Calculated properties

We ran r2SCAN+rVV10 on MgNi2O3 (Immm) and found that its shear modulus of elasticity is 116 GPa and its modulus of elasticity in tension is 292 GPa.

When Pa3Al intermetallic (Pm-3m, No. 221) is calculated with r2SCAN, the shear modulus of elasticity is 52 GPa and the modulus of elasticity in tension is 134 GPa.

When ordered Ta0.5Nb0.5C (R-3m, No. 166) is calculated with r2SCAN, the shear modulus of elasticity is 224 GPa and the modulus of elasticity in tension is 546 GPa.

When CuSn2Sb3 (Cc) is calculated with r2SCAN, the shear modulus of elasticity is 24 GPa and the modulus of elasticity in tension is 62 GPa.

We ran r2SCAN on C40 tantalum digermanide and found that its shear modulus of elasticity is 117 GPa and its modulus of elasticity in tension is 284 GPa.

We ran r2SCAN on SrGa2As2O7 (Pnma, No. 62) and found that its shear modulus of elasticity is 21 GPa and its modulus of elasticity in tension is 56 GPa.

When MgGa2SnN4 (magnesium gallium tin nitride) (I-42m, No. 121) is calculated with r2SCAN+rVV10, the shear modulus of elasticity is 83 GPa and the modulus of elasticity in tension is 214 GPa.

We ran r2SCAN on La2HgO4 (lanthanum mercury oxide) (Pnma, No. 62) and found that its shear modulus of elasticity is 35 GPa and its modulus of elasticity in tension is 95 GPa.

When lanthanum monosilicate (P2_1/c, No. 14) is calculated with r2SCAN, the shear modulus of elasticity is 45 GPa and the modulus of elasticity in tension is 117 GPa.

When BYF (C2/m, No. 12) is calculated with r2SCAN, the shear modulus of elasticity is 38 GPa and the modulus of elasticity in tension is 99 GPa.

When LaGaBi2 intermetallic (P6/mmm, No. 191) is calculated with r2SCAN+rVV10, the shear modulus of elasticity is 34 GPa and the modulus of elasticity in tension is 86 GPa.

When LuNiSn (Pnma) is calculated with r2SCAN, the shear modulus of elasticity is 47 GPa and the modulus of elasticity in tension is 124 GPa.

We ran r2SCAN on Rb2HfS3 (rubidium hafnium sulfide) (Pnma, No. 62) and found that its shear modulus of elasticity is 12 GPa and its modulus of elasticity in tension is 31 GPa.

We ran r2SCAN+rVV10 on InAlSe3 (indium aluminum selenide) (P6_1, No. 169) and found that its shear modulus of elasticity is 18 GPa and its modulus of elasticity in tension is 46 GPa.

When Sc4GaTe3 (scandium gallium telluride) (Pm-3m, No. 221) is calculated with r2SCAN+rVV10, the shear modulus of elasticity is 37 GPa and the modulus of elasticity in tension is 95 GPa.

When YCuAl intermetallic (P-62m, No. 189) is calculated with r2SCAN, the shear modulus of elasticity is 45 GPa and the modulus of elasticity in tension is 116 GPa.